According to r²SCAN, a gold substitutional on gallium in rhombohedral indium gallium zinc oxide (space group R3m) (remark: this charge state isn't settled) has a distance from the Au atom to its nearest neighbour, O (charge 0) of 1.99 Å, a displacement of the Au atom from the lattice site (charge 0) of 0.05 Å, a distance from the Au atom to its nearest neighbour, O (charge -1) of 2.08 Å and a displacement of the Au atom from the lattice site (charge -1) of 0.10 Å.
At the DD-RSH-CAM level, gold in an interstitial position in hexagonal lanthanum oxide shows a distance from the Au atom to its nearest neighbour, O (charge +3) of 2.00 Å, a distance from the Au atom to its nearest neighbour, O (charge +1) of 2.00 Å and a distance from the Au atom to its nearest neighbour, O (charge -1) of 2.73 Å.
According to HSE, gold in an interstitial position in monoclinic zirconia (space group P21/c) has a distance from the Au atom to its nearest neighbour, O (charge +3) of 1.96 Å, a distance from the Au atom to its nearest neighbour, O (charge +1) of 2.04 Å and a distance from the Au atom to its nearest neighbour, O (charge -1) of 2.19 Å.
At the HSE level, a gold substitutional on zinc in wurtzite zinc oxide (space group P63mc) shows a distance from the Au atom to its nearest neighbour, O (charge +1) of 1.99 Å, a displacement of the Au atom from the lattice site (charge +1) of 0.51 Å, a distance from the Au atom to its nearest neighbour, O (charge 0) of 2.03 Å, a displacement of the Au atom from the lattice site (charge 0) of 0.56 Å, a distance from the Au atom to its nearest neighbour, O (charge -1) of 2.05 Å and a displacement of the Au atom from the lattice site (charge -1) of 0.72 Å.
According to r²SCAN, a gold substitutional on gallium in corundum-type gallium oxide has a distance from the Au atom to its nearest neighbour, O (charge -1) of 2.09 Å, a displacement of the Au atom from the lattice site (charge -1) of 0.22 Å, a distance from the Au atom to its nearest neighbour, O (charge -2) of 2.13 Å and a displacement of the Au atom from the lattice site (charge -2) of 0.72 Å.
According to HSE, a gold substitutional on indium in bixbyite indium oxide (space group Ia-3) (Wyckoff 8a site, 6-fold coordinated by O, mean neighbour distance 2.18 Å) (remark: this charge state isn't settled) has a distance from the Au atom to its nearest neighbour, O (charge +2) of 2.01 Å, a displacement of the Au atom from the lattice site (charge +2) of 0.01 Å, a distance from the Au atom to its nearest neighbour, O (charge +1) of 2.03 Å, a displacement of the Au atom from the lattice site (charge +1) of 0.00 Å, a distance from the Au atom to its nearest neighbour, O (charge 0) of 2.03 Å and a displacement of the Au atom from the lattice site (charge 0) of 0.00 Å.
At the DD-RSH-CAM level, Au on Hf's site in monoclinic HfO2 (space group P21/c) shows a distance from the Au atom to its nearest neighbour, O (charge +1) of 1.93 Å, a displacement of the Au atom from the lattice site (charge +1) of 0.29 Å, a distance from the Au atom to its nearest neighbour, O (charge -1) of 1.93 Å, a displacement of the Au atom from the lattice site (charge -1) of 0.80 Å, a distance from the Au atom to its nearest neighbour, O (charge -2) of 2.04 Å and a displacement of the Au atom from the lattice site (charge -2) of 0.67 Å.
According to r²SCAN, Au on Al's site in alpha-Al2O3 (space group R-3c) (remark: this charge state isn't settled) has a distance from the Au atom to its nearest neighbour, O (charge -4) of 2.31 Å and a displacement of the Au atom from the lattice site (charge -4) of 1.12 Å.